1. Zr3PtPd2Zn3 [P31m], Ag substituting for Pd, 1 in 6: HSE06 mean density of states in a window of roughly ±0.4 eV centred on EF 0.532 states/eV per atom
2. cubic intermetallic CrRh3 [Pm-3m], Pt_Rh, 16.7% Pt: OFR2 mean density of states in a window of roughly ±0.4 eV centred on EF 1.062 states/eV per atom, spin polarization P close to the Fermi level 32.58 %, total spin magnetic moment of the cell 3.289 μB, maximum local spin moment 2.367 μB
3. tetragonal intermetallic BaCa2LaCu [P4/mmm], neutral Ar_i, 30-atom cell: r²SCAN mean density of states in a window of roughly ±0.4 eV centred on EF 1.070 states/eV per atom
4. tetragonal intermetallic Fe2Co2PtNi7 [P4/mmm]: r²SCAN mean density of states in a window of roughly ±0.4 eV centred on EF 0.824 states/eV per atom, spin polarization P close to the Fermi level -63.41 %, maximum local spin moment 3.091 μB
5. MoNi2Si3 [R3m]: r²SCAN mean density of states in a window of roughly ±0.4 eV centred on EF 0.446 states/eV per atom
6. monoclinic intermetallic Ta3NbV [C2/m], W_Ta (next to 2 Nb, 8 Ta and 4 V), 8.33% W: PBEsol (remark: doubtful: the k-mesh, or the interpolation on it, may be too coarse) mean density of states in a window of roughly ±0.4 eV centred on EF 1.318 states/eV per atom
7. monoclinic intermetallic Au5Ag2Zn5 [C2/m], Co_Au (next to 4 Ag, 2 Au and 6 Zn), 1 in 15: PBEsol (remark: doubtful) mean density of states in a window of roughly ±0.4 eV centred on EF 0.335 states/eV per atom
8. ScZr2P [Cmcm], B substituting for P, 1 in 6: PBEsol mean density of states in a window of roughly ±0.4 eV centred on EF 0.874 states/eV per atom
9. Nb5B2As [Fmmm]: LDA mean density of states in a window of roughly ±0.4 eV centred on EF 0.320 states/eV per atom
10. cubic barium iridium phosphide (BaIrP) [P2_13]: r2SCAN+SOC mean density of states in a window of roughly ±0.4 eV centred on EF 0.312 states/eV per atom
11. Ti2MnPt2PdAl2 [P-4m2]: rev-vdW-DF2 mean density of states in a window of roughly ±0.4 eV centred on EF 0.531 states/eV per atom
12. tetragonal intermetallic TiTa3Mo4 [P4/mmm], Hf_Ta (site 2 of 3), 1 in 12: PBEsol mean density of states in a window of roughly ±0.4 eV centred on EF 1.032 states/eV per atom
13. orthorhombic intermetallic NbIr [Pmma], Zr_Nb (site 1 of 2), 1 in 12: PBEsol mean density of states in a window of roughly ±0.4 eV centred on EF 0.862 states/eV per atom
14. Ga2Al2N3As [P1], Si substituting for As (next to 1 Al and 3 Ga), 1 in 4: PBEsol mean density of states in a window of roughly ±0.4 eV centred on EF 0.056 states/eV per atom
15. B2 NiAl [Pm-3m], Nb substituting for Ni, 1 in 16: PBEsol mean density of states in a window of roughly ±0.4 eV centred on EF 0.523 states/eV per atom
16. monoclinic intermetallic Nb5Al [C2/m]: optB88-vdW mean density of states in a window of roughly ±0.4 eV centred on EF 0.954 states/eV per atom
17. Y12Ni6Sn [Im-3], Pt substituting for Ni, 1 in 12: HISS mean density of states in a window of roughly ±0.4 eV centred on EF 0.628 states/eV per atom
18. cubic Laves phase ZrCo2, La_Zr, 1 in 8: HSE06 mean density of states in a window of roughly ±0.4 eV centred on EF 0.773 states/eV per atom
19. tetragonal intermetallic Ba2SnBi2 [P4/mbm], neutral V_Sn, 30-atom cell: PBEsol mean density of states in a window of roughly ±0.4 eV centred on EF 0.463 states/eV per atom
20. monoclinic intermetallic Ca3Au9Sn2 [C2/m], neutral He_i, 28-atom cell: SG4 mean density of states in a window of roughly ±0.4 eV centred on EF 0.356 states/eV per atom
21. tetragonal strontium magnesium rhodium germanide (SrMgRh2Ge2) [P4mm]: PBEsol mean density of states in a window of roughly ±0.4 eV centred on EF 0.404 states/eV per atom
22. tetragonal intermetallic Sr2Ag3GaAl4 [P-4m2], neutral V_Ag (4-fold site), 30-atom cell: r2SCAN+SOC mean density of states in a window of roughly ±0.4 eV centred on EF 0.430 states/eV per atom
23. monoclinic gold indium antimonide (Au4InSb) [P2/c]: PBEsol mean density of states in a window of roughly ±0.4 eV centred on EF 0.351 states/eV per atom
24. trigonal ordered SnS1.5Se0.25Te0.25 [P3m1]: OFR2 (remark: doubtful) mean density of states in a window of roughly ±0.4 eV centred on EF 0.137 states/eV per atom
25. orthorhombic intermetallic Ta2Zn3Al3 [Pmmm], Ag_Zn (next to 4 Al, 4 Ta and 4 Zn), 1 in 12: TM mean density of states in a window of roughly ±0.4 eV centred on EF 0.310 states/eV per atom
26. L12 TiPt3 [Pm-3m], Sc_Ti, 1 in 8: HSE06 (remark: doubtful) mean density of states in a window of roughly ±0.4 eV centred on EF 0.213 states/eV per atom
27. hexagonal hafnium nickel silicide (HfNi6Si4) [P-6m2], neutral V_Ni (12-fold site), 33-atom cell: r2SCAN+rVV10 (remark: doubtful: the average over energy may be far from the value at the Fermi level itself, and can even change the other way) mean density of states in a window of roughly ±0.4 eV centred on EF 0.451 states/eV per atom
28. tetragonal scandium palladium phosphide (ScPd7P2) [I4/mmm], Pt_Pd (10-fold site), 1 in 35: r2SCAN+rVV10 mean density of states in a window of roughly ±0.4 eV centred on EF 0.350 states/eV per atom
29. hexagonal intermetallic Mg3Lu3Ir2Au [P-62m]: r²SCAN mean density of states in a window of roughly ±0.4 eV centred on EF 0.524 states/eV per atom
30. tetragonal yttrium tantalum nitride (Y4TaN5) [I4]: HSE06 mean density of states in a window of roughly ±0.4 eV centred on EF 0.190 states/eV per atom
31. MgZrGa2 [P4/mmm]: MS0 mean density of states in a window of roughly ±0.4 eV centred on EF 0.324 states/eV per atom
32. Ag5Cu [P-3m1], Mn substituting for Cu, 1 in 4: TM mean density of states in a window of roughly ±0.4 eV centred on EF 0.316 states/eV per atom, spin polarization P close to the Fermi level -17.66 %, total spin magnetic moment of the cell 4.453 μB, maximum local spin moment 4.103 μB